First-principles data

[phonons alone in r2SCAN, at 300 K] orthorhombic V3BN (space group Cmcm): electronic mean free path ℓ at room temperature calculated with r²SCAN = 4.5 nm
[r2SCAN+rVV10] hexagonal LiTlI2 (space group P63/mmc): volumetric mass density = 5.74 g/cc, atomization energy per atom = 2.72 eV per atom
[DFT-r2SCAN] orthorhombic La2CoCuI (space group Amm2): magnetization M = 0.0 μB/atom
[DFT-r2SCAN] cubic Ba2ZnBr6 (space group Fm-3m): magnetization M = 0.0 μB/atom
[DFT-r2SCAN] orthorhombic RbYCdSe3 (space group Cmcm): magnetization M = 0.0 μB/atom
[r2SCAN+rVV10] TiO2-II (space group Pbcn): ΔEf = -3.4 eV per atom [experiment: TiO2 (phase not stated): formation enthalpy -944.7 kJ/mol (298 K)]
[r2SCAN+rVV10] TlMgCl3 (space group Pnma): static dielectric constant = 16
[DFT-r2SCAN] cubic Pt7Zn (space group Fm-3m): Allen-Dynes logarithmic average frequency ωln calculated with the r2SCAN functional = 10.9 meV, r2SCAN London penetration depth λL in the clean limit = 33 nm, ξ_clean (r²SCAN) = 656 nm, λ⟨ω²⟩ (r2SCAN) = 77 meV², thermodynamic critical field μ₀H_c(T = 0 K) = 12 mT